[our DFT code (r2SCAN)] Be-doped GaAs (10^17.8 cm⁻³) grown at 800 °C with an anion share of 0.6: common logarithm of the number of holes per cubic centimeter = 17.75, log10(compensating charge concentration [cm^-3]) = 12.58, solid solubility as log10(atoms/cm³) = 20.68, supersaturation (μ − μ_sat) = -1.28 eV
[VASP (PBEsol)] GaP incorporating 45% GaAs and 10^18 magnesium atoms per cm³, grown at 1000 °C with anion share 0.85 under a hydrogen pressure of 10^−4 bar and subsequently heat-treated at 600 °C: common logarithm of the number of holes per cubic centimeter = 17.91, solid solubility as log10(atoms/cm³) = 19.55, supersaturation (μ − μ_sat) = -0.505 eV
[VASP (PBEsol with hybrid band edges)] aluminum-doped 4H-SiC with a doping concentration of 10^17.7 cm⁻³, grown at 1800 °C, an anion share of 1 and a hydrogen pressure of 10^−1 bar (remark: hydrogen from H2 or its compound with the anion, whichever gives it the lower chemical potential): common logarithm of the number of holes per cubic centimeter = 15.69, log10(compensating charge concentration [cm^-3]) = 13.77, solid solubility as log10(atoms/cm³) = 19.81, supersaturation (μ − μ_sat) = -1.46 eV
[VASP (PBEsol with hybrid band edges)] CuI grown in a hydrogen ambient (10^−3 bar, 225 °C, anion share 1) with Zn at a doping level of 10^15 cm⁻³ and given a post-growth anneal at 200 °C (remark: hydrogen from H2 or its compound with the anion, whichever gives it the lower chemical potential): common logarithm of the number of holes per cubic centimeter = 19.11, log10(compensating charge concentration [cm^-3]) = 16.47
[our DFT code (r2SCAN)] GaAs with 20% GaSb, doped with 10^18.16 cm⁻³ Be, grown at 400 °C with anion share 0.55: common logarithm of the number of holes per cubic centimeter = 18.16, acceptor ionization energy = 0.0181 eV, supersaturation (μ − μ_sat) = -0.601 eV
[VASP (PBEsol with hybrid band edges)] InP, doped with 10^18.3 cm⁻³ Cd, grown at 475 °C with anion share 0.33 and 10^−1 bar of hydrogen, annealed at 475 °C: common logarithm of the number of holes per cubic centimeter = 17.16, acceptor ionization energy = 0.0406 eV, log10(compensating charge concentration [cm^-3]) = 17.85, supersaturation (μ − μ_sat) = 0.137 eV
[our DFT code (r2SCAN)] GaSb grown in a hydrogen ambient (10^−1 bar, 700 °C, anion share 1) with Zn at a doping level of 10^20.27 cm⁻³ and given a post-growth anneal at 450 °C: common logarithm of the number of holes per cubic centimeter = 20.27, log10(compensating charge concentration [cm^-3]) = 16.74, solid solubility as log10(atoms/cm³) = 20.84, supersaturation (μ − μ_sat) = -0.439 eV
[VASP (PBEsol)] Nb-doped WS2 (10^20.4 cm⁻³) grown at 950 °C with an anion share of 0.85: common logarithm of the number of holes per cubic centimeter = 20.40, acceptor ionization energy = 0.110 eV, supersaturation (μ − μ_sat) = -0.327 eV
[HSE (25% exact exchange, 33% in cubic BN) defect energies in mass action] Be-doped BAs (10^18.75 cm⁻³) grown at 900 °C with an anion share of 0.1: common logarithm of the number of holes per cubic centimeter = 18.75, solid solubility as log10(atoms/cm³) = 19.07, supersaturation (μ − μ_sat) = -0.149 eV
[VASP (PBEsol)] 4H-SiC, doped with 10^19.95 cm⁻³ Al, grown at 2200 °C with anion share 0.5 and 10^−1 bar of hydrogen (remark: hydrogen from H2 or its compound with the anion, whichever gives it the lower chemical potential): common logarithm of the number of holes per cubic centimeter = 19.32, log10(compensating charge concentration [cm^-3]) = 16.25, supersaturation (μ − μ_sat) = -0.662 eV
[HSE (33% exact exchange) defect energies in mass action] Be-doped GaP (10^19 cm⁻³) grown at 1000 °C with an anion share of 0.5: common logarithm of the number of holes per cubic centimeter = 19.00, log10(compensating charge concentration [cm^-3]) = 16.66, supersaturation (μ − μ_sat) = -0.192 eV
[VASP (PBEsol with hybrid band edges)] Ge, doped with 10^20.4 cm⁻³ Ga, grown at 400 °C: common logarithm of the number of holes per cubic centimeter = 20.40, acceptor ionization energy = 0.00817 eV